1. complex of one oxygen vacancy and 2 hydrogen atoms near the a-HfO2/a-InGaZn4O7 interface, 0.9 angstroms inside the InGaZn4O7 (amorphous) from interface 2: TASK (remark: one site in one model; shallow levels aren't counted; the passivant doesn't stay bonded at the defect; a nearby site is lower; a lower state of another sort isn't counted; includes a wider rearrangement of the stack) energetically favored charge state with the Fermi level at the top of the valence band of amorphous InGaZn4O7 4 e, stable defect charge for the Fermi level at the bottom of the conduction band of amorphous InGaZn4O7 2 e
2. conversion of surface-bound Al(CH3)3F and MoOF3 into surface-bound Al(CH3)2F and MoO(CH3)F3 on Mo(110): RPBE//rev-vdW-DF2 (remark: this method puts whole depositions too far uphill; a pose with a barely broken bond is lower) surface reaction energy ΔE, each adsorbate in its own cell -0.16 eV
3. the reaction Mo(CH3C(CH2)(CH3)N)* → Mo* + CH3C(CH2)(CH3)N* on Si-terminated hexagonal MoSi2(10-11): harmonic transition-state theory on optB88-vdW//rev-vdW-DF2 (remark: the same calculation in rev-vdW-DF2 missed its lab check on barriers; the saddle has no imaginary mode on a rigid slab; the surface itself rearranges; the barrier may be too low, as DFT didn't follow the whole path; a much lower path may exist) log10 of the forward rate coefficient in s⁻¹ at 200 °C -3.5, log10 of the forward rate coefficient in s⁻¹ at 300 °C -0.8, log10 of the forward rate coefficient in s⁻¹ at 400 °C 1.1, lg(k_rev/s⁻¹) at 300 °C, site-normalised, unit coverages 5.5
4. gas-phase dissociative ionization e⁻ + AlMe(SiH3) → Al(SiH3) + CH3⁺ + 2 e⁻: r2SCAN-D4//ωB97X-D3(BJ) (remark: not checked against measurements) thermochemical reaction threshold ΔE(0 K) 12.37 eV
5. α-quartz GeO2, Al incorporated on the Ge sublattice: DFT-HSE06 (remark: not checked against measurements) 0–0 transition energy for electron capture starting from charge state 0 4.29 eV, relaxation energy E_rel (electron capture, initial charge 0) 1.25 eV, avg. phonon energy (e⁻ capture at q = 0) 71 meV, lower-bound Huang-Rhys factor for capture of an electron by the defect with charge 0 17.6, classical nonradiative multiphonon (NMP) barrier for electron capture in charge state 0 1.85 eV, emission maximum assuming radiative electron capture by a center of charge 0 3.04 eV
6. amorphous In-Ga-Zn-O (In:Ga:Zn = 2:1:1), H atom (neighbours In at 1.95 Å (which has 4 O), In at 2.03 Å (6 O); nearest O at 2.60 and 2.66 Å) at an O vacancy holding one H (charge 0; as H on metal; the missing O was bonded to 3 In and 1 Zn; nearest metals In at 1.8 Å, Zn at 2.1 Å, In at 2.2 Å, In at 2.4 Å and Ga at 3.3 Å): HSE06 on r2SCAN geometries (remark: a learned potential made the glass; it may ionize in a larger cell; this form is never the stable one in HSE06) s-channel spin population in the atom's projector augmented-wave sphere 0.056 electrons
7. a free-standing (100) film of 6 cation layers cut from rutile (P42/mnm) SnO2, 2×1 cell, with 1 × (O replaced by 2 Cl) on each face per 30 Å² cell: one-shot HSE06 on r2SCAN+rVV10 orbitals and geometries (remark: not checked against measurements; the k-mesh can miss a band edge) IP (average of both sides) 8.62 eV
8. HfO2 (Pca21), Si on Hf's site, charge -1, spin 1/2, about C1 symmetry: DFT-HSE06 (remark: the electron may be partly the host's own) total spin-up minus spin-down population of the Hf atoms 0.05 electrons, total spin-up minus spin-down population of the O atoms 0.35 electrons, total spin-up minus spin-down population of the Si atoms 0.60 electrons